r²SCAN predicts that delta-B3BiO6 has a bulk over shear modulus of 1.29, a longitudinal sound speed of 6.90 km/s, a transverse sound speed of 4.26 km/s, a mean sound speed of 4.69 km/s, a Debye temperature of 676 K and a minimum lattice thermal conductivity of 2.0 W/(m K).
r²SCAN gives yttrium phosphide (YP5) (No. 11) a bulk over shear modulus of 1.52, a longitudinal sound speed of 6.32 km/s, a transverse sound speed of 3.74 km/s, a mean sound speed of 4.15 km/s, a Debye temperature of 451 K and a minimum lattice thermal conductivity of 1.0 W/(m K).
r²SCAN gives calcium scandium rhodium antimonide (Ca2ScRh4Sb3) (No. 115) (remark: metallic, and in good metals electrons carry most of the heat) a bulk over shear modulus of 3.42, a longitudinal sound speed of 4.60 km/s, a transverse sound speed of 2.11 km/s, a mean sound speed of 2.38 km/s, a Debye temperature of 257 K and a minimum lattice thermal conductivity of 0.65 W/(m K).
r²SCAN predicts that As6BaO24Zr4 (No. 148) has a bulk over shear modulus of 1.30, a longitudinal sound speed of 4.97 km/s, a transverse sound speed of 3.06 km/s, a mean sound speed of 3.38 km/s, a Debye temperature of 397 K and a minimum lattice thermal conductivity of 0.96 W/(m K).
r²SCAN gives La2O5Si (No. 14) a bulk over shear modulus of 1.82, a longitudinal sound speed of 5.52 km/s, a transverse sound speed of 3.11 km/s, a mean sound speed of 3.46 km/s, a Debye temperature of 420 K and a minimum lattice thermal conductivity of 1.1 W/(m K).
r²SCAN+rVV10 gives silver gallium telluride (Ag2GaTe3) (No. 9) (remark: metallic, and in good metals electrons carry most of the heat) a bulk over shear modulus of 5.41, a longitudinal sound speed of 3.17 km/s, a transverse sound speed of 1.22 km/s, a mean sound speed of 1.39 km/s, a Debye temperature of 132 K and a minimum lattice thermal conductivity of 0.32 W/(m K).
r²SCAN+U predicts that SrMgV(PO4)2 (P-1) has a bulk over shear modulus of 1.94, a longitudinal sound speed of 6.06 km/s, a transverse sound speed of 3.35 km/s, a mean sound speed of 3.73 km/s, a Debye temperature of 485 K and a minimum lattice thermal conductivity of 1.4 W/(m K).
r²SCAN gives Hf7O16Si (No. 1) a bulk over shear modulus of 2.37, a longitudinal sound speed of 5.34 km/s, a transverse sound speed of 2.77 km/s, a mean sound speed of 3.10 km/s, a Debye temperature of 413 K and a minimum lattice thermal conductivity of 1.2 W/(m K).
r²SCAN gives intermetallic Zr5CuZn4 (No. 123) (remark: metallic, and in good metals electrons carry most of the heat) a bulk over shear modulus of 2.87, a longitudinal sound speed of 4.87 km/s, a transverse sound speed of 2.37 km/s, a mean sound speed of 2.67 km/s, a Debye temperature of 302 K and a minimum lattice thermal conductivity of 0.78 W/(m K).
r²SCAN gives scandium cobalt carbide (ScCo3C) (No. 221) (remark: metallic, and in good metals electrons carry most of the heat) a bulk over shear modulus of 1.90, a longitudinal sound speed of 6.55 km/s, a transverse sound speed of 3.65 km/s, a mean sound speed of 4.06 km/s, a Debye temperature of 539 K and a minimum lattice thermal conductivity of 1.5 W/(m K).
r²SCAN+rVV10 predicts that La4Sb2AsN2 (C2/m) (remark: metallic, and in good metals electrons carry most of the heat) has a bulk over shear modulus of 1.77, a longitudinal sound speed of 3.61 km/s, a transverse sound speed of 2.05 km/s, a mean sound speed of 2.28 km/s, a Debye temperature of 218 K and a minimum lattice thermal conductivity of 0.44 W/(m K).
r²SCAN predicts that calcium chromium boride (CaCr2B6) (No. 71) (remark: metallic, and in good metals electrons carry most of the heat) has a bulk over shear modulus of 1.09, a longitudinal sound speed of 9.96 km/s, a transverse sound speed of 6.39 km/s, a mean sound speed of 7.02 km/s, a Debye temperature of 995 K and a minimum lattice thermal conductivity of 2.9 W/(m K).
r²SCAN predicts that HfTi3C2 (P-3m1) (remark: metallic, and in good metals electrons carry most of the heat) has a bulk over shear modulus of 2.78, a longitudinal sound speed of 5.57 km/s, a transverse sound speed of 2.75 km/s, a mean sound speed of 3.08 km/s, a Debye temperature of 380 K and a minimum lattice thermal conductivity of 1.1 W/(m K).
r²SCAN predicts that yttrium rhodium iridium silicide (Y2RhIrSi2) (No. 26) (remark: metallic, and in good metals electrons carry most of the heat) has a bulk over shear modulus of 1.91, a longitudinal sound speed of 5.41 km/s, a transverse sound speed of 3.00 km/s, a mean sound speed of 3.35 km/s, a Debye temperature of 380 K and a minimum lattice thermal conductivity of 0.93 W/(m K).
r²SCAN predicts that BaLa4O13Si3 (No. 173) has a bulk over shear modulus of 2.26, a longitudinal sound speed of 5.98 km/s, a transverse sound speed of 3.16 km/s, a mean sound speed of 3.53 km/s, a Debye temperature of 431 K and a minimum lattice thermal conductivity of 1.2 W/(m K).
r²SCAN predicts that intermetallic ZrTi2Pt9 (No. 123) (remark: metallic, and in good metals electrons carry most of the heat) has a bulk over shear modulus of 2.16, a longitudinal sound speed of 4.85 km/s, a transverse sound speed of 2.59 km/s, a mean sound speed of 2.89 km/s, a Debye temperature of 346 K and a minimum lattice thermal conductivity of 0.90 W/(m K).
r²SCAN gives intermetallic TiPdIn2 (No. 123) (remark: metallic, and in good metals electrons carry most of the heat) a bulk over shear modulus of 2.28, a longitudinal sound speed of 4.45 km/s, a transverse sound speed of 2.34 km/s, a mean sound speed of 2.61 km/s, a Debye temperature of 295 K and a minimum lattice thermal conductivity of 0.73 W/(m K).
r²SCAN predicts that BiO6PdSb (No. 149) has a bulk over shear modulus of 2.35, a longitudinal sound speed of 5.64 km/s, a transverse sound speed of 2.94 km/s, a mean sound speed of 3.29 km/s, a Debye temperature of 414 K and a minimum lattice thermal conductivity of 1.1 W/(m K).
r²SCAN predicts that Ta5NbSn2 (P-4m2) (remark: metallic, and in good metals electrons carry most of the heat) has a bulk over shear modulus of 4.75, a longitudinal sound speed of 4.17 km/s, a transverse sound speed of 1.69 km/s, a mean sound speed of 1.92 km/s, a Debye temperature of 215 K and a minimum lattice thermal conductivity of 0.60 W/(m K).
r²SCAN gives barium aluminum tantalum oxide (Ba2AlTaO6) (No. 225) a bulk over shear modulus of 1.69, a longitudinal sound speed of 6.48 km/s, a transverse sound speed of 3.73 km/s, a mean sound speed of 4.14 km/s, a Debye temperature of 529 K and a minimum lattice thermal conductivity of 1.4 W/(m K).
r²SCAN gives intermetallic BaAlSn3 (No. 63) (remark: metallic, and in good metals electrons carry most of the heat) a bulk over shear modulus of 3.02, a longitudinal sound speed of 3.38 km/s, a transverse sound speed of 1.62 km/s, a mean sound speed of 1.82 km/s, a Debye temperature of 175 K and a minimum lattice thermal conductivity of 0.38 W/(m K).
r²SCAN predicts that intermetallic MoRhPt (No. 44) (remark: metallic, and in good metals electrons carry most of the heat) has a bulk over shear modulus of 1.97, a longitudinal sound speed of 5.75 km/s, a transverse sound speed of 3.16 km/s, a mean sound speed of 3.53 km/s, a Debye temperature of 429 K and a minimum lattice thermal conductivity of 1.1 W/(m K).
r²SCAN+rVV10 predicts that α-Ce(SO4)2·4H2O has a bulk over shear modulus of 3.08, a longitudinal sound speed of 5.17 km/s, a transverse sound speed of 2.46 km/s, a mean sound speed of 2.77 km/s, a Debye temperature of 386 K and a minimum lattice thermal conductivity of 1.2 W/(m K).
r²SCAN+rVV10 gives C9H8MnO6 (No. 4) a bulk over shear modulus of 1.87, a longitudinal sound speed of 4.18 km/s, a transverse sound speed of 2.34 km/s, a mean sound speed of 2.60 km/s, a Debye temperature of 367 K and a minimum lattice thermal conductivity of 1.1 W/(m K).
r²SCAN gives strontium lanthanum nickel boride (SrLaNi8B2) (No. 191) (remark: metallic, and in good metals electrons carry most of the heat) a bulk over shear modulus of 2.07, a longitudinal sound speed of 5.62 km/s, a transverse sound speed of 3.04 km/s, a mean sound speed of 3.40 km/s, a Debye temperature of 432 K and a minimum lattice thermal conductivity of 1.2 W/(m K).
r²SCAN gives S3Se2Y6Zn (No. 12) (remark: metallic, and in good metals electrons carry most of the heat) a bulk over shear modulus of 1.60, a longitudinal sound speed of 5.33 km/s, a transverse sound speed of 3.12 km/s, a mean sound speed of 3.46 km/s, a Debye temperature of 363 K and a minimum lattice thermal conductivity of 0.80 W/(m K).
r²SCAN predicts that Ir2AuSn4 (R-3m) (remark: metallic, and in good metals electrons carry most of the heat) has a bulk over shear modulus of 3.12, a longitudinal sound speed of 3.83 km/s, a transverse sound speed of 1.82 km/s, a mean sound speed of 2.04 km/s, a Debye temperature of 220 K and a minimum lattice thermal conductivity of 0.54 W/(m K).
r²SCAN gives intermetallic Ca6AuZn (No. 139) (remark: metallic, and in good metals electrons carry most of the heat) a bulk over shear modulus of 1.74, a longitudinal sound speed of 3.80 km/s, a transverse sound speed of 2.17 km/s, a mean sound speed of 2.41 km/s, a Debye temperature of 224 K and a minimum lattice thermal conductivity of 0.44 W/(m K).
r²SCAN predicts that intermetallic VW4Mo3 (No. 71) (remark: metallic, and in good metals electrons carry most of the heat) has a bulk over shear modulus of 2.12, a longitudinal sound speed of 5.70 km/s, a transverse sound speed of 3.07 km/s, a mean sound speed of 3.43 km/s, a Debye temperature of 409 K and a minimum lattice thermal conductivity of 1.1 W/(m K).
r²SCAN gives cubic F6K2NaY a bulk over shear modulus of 1.99, a longitudinal sound speed of 4.81 km/s, a transverse sound speed of 2.64 km/s, a mean sound speed of 2.94 km/s, a Debye temperature of 343 K and a minimum lattice thermal conductivity of 0.86 W/(m K).
r²SCAN gives neodymium cobalt germanide (NdCoGe3) (No. 107) (remark: metallic, and in good metals electrons carry most of the heat) a bulk over shear modulus of 1.85, a longitudinal sound speed of 4.87 km/s, a transverse sound speed of 2.73 km/s, a mean sound speed of 3.04 km/s, a Debye temperature of 344 K and a minimum lattice thermal conductivity of 0.83 W/(m K).
r²SCAN+U predicts that Sr2MnTiO6 (Fm-3m) has a bulk over shear modulus of 1.51, a longitudinal sound speed of 8.10 km/s, a transverse sound speed of 4.81 km/s, a mean sound speed of 5.32 km/s, a Debye temperature of 704 K and a minimum lattice thermal conductivity of 1.9 W/(m K).